Calculated properties

Ni3Si (space group Pm-3m, No. 221), one C atom captured by the Si monovacancy by PBEsol on rescaled r2SCAN geometries (remark: not checked against measurements) => base-10 logarithm of the number of vacancies per host atom needed to bind half of the carbon atoms at 100 °C -13.3, base-10 logarithm of the number of vacancies per host atom needed to bind half of the carbon atoms at 400 °C -8.2, base-10 logarithm of the number of vacancies per host atom needed to bind half of the carbon atoms at 800 °C -5.9
reaction iPr-amd* → CH3CH(CH3)NCCH3* + CH3CH(CH3)N* on Ni/Si-terminated NiSi(111), iPr-amd: N,N'-diisopropylacetamidinate by rev-vdW-DF2 (remark: this method missed its lab check) => activation energy from the adsorbed reactant 0.50 eV
gas-phase reaction PtF5 → PtF4 + F by PBE0-D3(BJ) (remark: not checked against measurements; spin-orbit coupling is treated only roughly) => ΔH_rxn at 298 K 127.1 kJ mol⁻¹, molar reaction entropy at 298 K, 1 bar 130 J/(mol K)
gas-phase reaction [Sc(NH2)3]2 → 2 Sc(NH2)3 by ωB97M-V//PBE0-D3(BJ) (remark: not checked against measurements; unsure, as CCSD(T) disagrees) => dissociation enthalpy at 298 K 249.4 kJ mol⁻¹, Gibbs free energy change of the reaction at 298 K and 1 bar 204 kJ mol⁻¹, Gibbs free energy change of the reaction at 500 K and 1 bar 169 kJ mol⁻¹, Gibbs free energy change of the reaction at 700 K and 1 bar 134 kJ mol⁻¹
O-precovered Ru(0001) (0.25 ML, hcp sites, 2×2), B atom (in B2H5; bonded to 3 H and B, and to 2 Ru of the surface; one of 2 alike) of reacted B2H6 (split into B2H5 (on Ru) and H (on Ru)), adsorption density 0.99 nm⁻² by r2SCAN on r2SCAN+rVV10 geometries (remark: other products may be lower) => Q_Bader of B (ground state) 1.18 e, Bader charge of B with the core hole (hole charge included) -0.44 e, Bader electrons gained by the adsorbate upon core-hole creation (overestimates the charge transfer) 0.98
interstitial H near the interface of amorphous Al2O3 on amorphous InGaZn4O7, 2.2 Å into the amorphous InGaZn4O7 from interface 1, bonded to 1 O at charge +1, bonded to 2 Ga at charge -1 by HISS (remark: one site in one model; a metastable level in HSE06; the same calculation in HSE06 missed its lab check) => 0/-1 trap level above the valence band edge of amorphous InGaZn4O7 2.06 eV
Mo(NH)I2* dissociation to Mo(NH)I* and I* on the Mo/N termination of β-Mo2N(001) by RPBE//rev-vdW-DF2 (remark: the program warned about an electronic state) => activation energy from the adsorbed reactant 0.07 eV
SiH4 adsorbed on the (110) facet of tetragonal-phase MoSi2 terminated by molybdenum and silicon by optB88-vdW//rev-vdW-DF2 (remark: the same calculation in rev-vdW-DF2 missed its lab check on binding energies) => ΔG of adsorption at 200 °C and a pressure of 10 Pa, harmonic adsorbate model -0.06 eV, ΔG of adsorption at 300 °C and a pressure of 10 Pa, harmonic adsorbate model 0.17 eV, ΔG of adsorption at 400 °C and a pressure of 10 Pa, harmonic adsorbate model 0.40 eV
zinc-blende GeSi (space group F-43m), interstitial B, ordered model, charge +1, no free-carrier scattering, 1e20 defects/cm³ by r2SCAN + T-matrix and Boltzmann transport (remark: this method missed its lab check on dopants that give free carriers; the real, disordered material conducts heat much less well) => loss of lattice thermal conductivity (LTC) at room temperature 37 %, thermal resistivity increment ΔW (300 K) 4.6 m K/kW
a shorted capacitor of tetragonal (P4mm) BaTiO3 (001) between Pt(001) electrodes, 16 cation planes thick, ending in TiO2 below and BaO above, fcc Pt strained to fit the film, abrupt single-domain model, polarized toward the top interface, planes counted from the interface that the polarization points away from by r2SCAN+rVV10 (remark: not checked against measurements) => g(E_F) for cation layer 1 0.086 per eV per cation, g(E_F) for cation layer 2 0.0076 per eV per cation, g(E_F) for cation layer 3 0.0047 per eV per cation, g(E_F) for cation layer 4 0.00014 per eV per cation, g(E_F) for cation layer 5 0.00015 per eV per cation, g(E_F) for cation layer 6 2.6e-06 per eV per cation
monoclinic HfO2(-111) hydroxylated to 2.3 bridged and 2.3 terminal OH groups/nm², surface Hf atom (bonded to 6 O, and to O of the adsorbate; 1.6 Å below the adsorbate-free surface's top heavy atom; one of 2 alike) beside the adsorbed product of the step O-H* + Hf(OMe)4 → O-Hf(OMe)3* + MeOH, adsorption density 0.76 nm⁻² by PBEsol ΔSCF on r2SCAN+rVV10 geometries (remark: its lab check passed, but had no case like this; the product may have lower forms; less sure for a transition metal in a compound) => XPS chemical shift of Hf 4f7/2 from the substrate component 0.15 eV
the gas-phase reaction SiMe3(NMe2) + NH3 → SiMe2(NH2)(NMe2) + CH4 by r2SCAN-D4//PBE0-D3(BJ) => heat of reaction at 298 K (ΔH, negative if exothermic) -67.2 kJ mol⁻¹